Computed values

According to r²SCAN+rVV10, the band of the bend of OH bonded to Hf (mixed with the torsion of OH bonded to Si; one mode per cell) at the reacting site after the step Hf-O-H* + TiCl4 → Hf-O-TiCl3* + HCl (earlier: HfCl4 binds at O-H and loses Cl as HCl, then H2O replaces the grafted group's Cl with OH, releasing HCl (three times)) on α-cristobalite SiO2(101) surface with 4.9 single silanol groups per nm² (simulation cell of 1.6 nm²) (remark: such values missed their lab check in r2SCAN+rVV10; the product may have lower forms) has a harmonic frequency of 465 1/cm and a harmonic wavenumber with deuterium substituted for hydrogen of 357 1/cm.